{"compound": "disodium hexafluoroiridate", "space_group": "P-31m, No. 162", "system": "neutral Va_F, relative to the pure elements, supercell of 27 atoms", "method": "PBEsol", "formation energy [eV]": 4.12}
{"compound": "La3Zn2Al", "space_group": "P4/mmm", "system": "(110) surface, 5.2 Å film", "method": "HISS+SOC", "calculated band gap [eV]": 0.00}